Calculations on a (112̄0)-oriented surface of TaN (tantalum nitride) (space group No. 187) (t_film = 8.7 Å) with GGA-PBE yield an electron work function of 4.43 eV. Experimentally, TaN (phase not stated) has a work function of 4.3 eV (film, approximate, gate metal).

Calculations on a (101̄0)-oriented surface of MnNb (space group No. 166) (t_film = 6.0 Å) with DFT-LDA (remark: doubtful) yield an electron work function of 3.84 eV.